DFT results

compound & space group & system & method & result \\
\hline
Ba$_{2}$LaAsO$_{6}$ & Fm$\bar{3}$m, #225 & - & r2SCAN meta-GGA & one-dimensional r.m.s. amplitude of vibration of barium atoms at 298 K 0.088 Å; one-dimensional r.m.s. amplitude of vibration of lanthanum atoms at 298 K 0.063 Å; one-dimensional r.m.s. amplitude of vibration of arsenic atoms at 298 K 0.056 Å; one-dimensional r.m.s. amplitude of vibration of oxygen atoms at 298 K 0.098 Å \\
Sr2ZnIrO6 & I4/m, no. 87 & - & r2SCAN meta-GGA & F$_{vib}$(50 K) 55 meV atom⁻¹; F$_{vib}$(100 K) 53 meV atom⁻¹; F$_{vib}$(200 K) 41 meV atom⁻¹; F$_{vib}$(298 K) 20 meV atom⁻¹; F$_{vib}$(600 K) -82 meV atom⁻¹; F$_{vib}$(1000 K) -275 meV atom⁻¹ \\
calcium bismuth vanadium oxide CaBi$_{6}$V$_{4}$O$_{20}$ & P$\bar{1}$, #2 & hole carriers & HSE06 + SOC & S at carrier concentration 1e+18 cm⁻³ and T = 900 K 740 uV/K; S at carrier concentration 1e+19 cm⁻³ and T = 900 K 542 uV/K; S at carrier concentration 1e+20 cm⁻³ and T = 900 K 343 uV/K; S at carrier concentration 1e+21 cm⁻³ and T = 900 K 141 uV/K \\
LaMgB$_{3}$O$_{7}$ & Cmme, #67 & hole carriers & r2SCAN + SOC & maximum power factor per unit relaxation time (PF/τ) at 300 K 14 ×10¹⁰ W/(m K² s); maximum power factor per unit relaxation time (PF/τ) at 600 K 22 ×10¹⁰ W/(m K² s); maximum power factor per unit relaxation time (PF/τ) at 900 K 24 ×10¹⁰ W/(m K² s) \\
ordered In$_{0.5}$Ga$_{0.5}$O & R$\bar{3}$m, #166 & - & r2SCAN meta-GGA & average phonon frequency of the In atoms 124 cm^-1; average phonon frequency of the Ga atoms 232 cm^-1; average phonon frequency of the O atoms 446 cm^-1 \\
Na$_{4}$Ni$_{7}$(PO$_{4}$)$_{6}$ & Cm, #8 & - & r2SCAN+U & spontaneous polarisation 15.6 μC cm⁻²; upper bound on the polarization switching barrier 6.6 meV atom⁻¹; polar double-well depth (upper bound) 6.6 meV atom⁻¹; upper limit of the intrinsic coercive field 9.9 MV/cm; energy of the nonpolar reference structure relative to the polar phase 6.6 meV atom⁻¹ \\
chalcopyrite In$_{0.5}$Ga$_{0.5}$P & - & hole carriers & r2SCAN + SOC & S at carrier concentration 1e+18 cm⁻³ and T = 300 K 512 uV/K; S at carrier concentration 1e+19 cm⁻³ and T = 300 K 319 uV/K; S at carrier concentration 1e+20 cm⁻³ and T = 300 K 154 uV/K; S at carrier concentration 1e+21 cm⁻³ and T = 300 K 45 uV/K \\
InSb$_{4}$Te$_{7}$ & P$\bar{3}$m1, #164 & - & r2SCAN+rVV10 & cell volume per atom 32.2 Å³ per atom \\